Calculated properties

Q: What does rev-vdW-DF2 give for aniline adsorbed on bare Cu(100) (coverage 0.99 per nm², intact)?
A: The shortest adsorbate–surface N–Cu distance is 2.21 Å.

Q: What does B2GP-PLYP-D3(BJ)//ωB97X-D3(BJ) give for gaseous AsH(tBu) (name: (tert-butyl)hydridoarsenic) (remark: not checked against measurements)?
A: The vertical ionization energy is 8.26 eV, the adiabatic IE with rearrangement upon ionization is 7.69 eV, the electron affinity (vertical) is 0.94 eV, the adiabatic electron affinity EA_ad is 1.03 eV and the vertical detachment energy (VDE) of the anion is 1.03 eV.